Calculated properties

| crystal | symmetry | method | root-mean-square displacement of Ag along one axis at 298 K [Å] | root-mean-square displacement of As along one axis at 298 K [Å] | root-mean-square displacement of O along one axis at 298 K [Å] |
|---|---|---|---|---|---|
| silver(I) arsenate | C2/c | r2SCAN meta-GGA | 0.147 | 0.113 | 0.139 |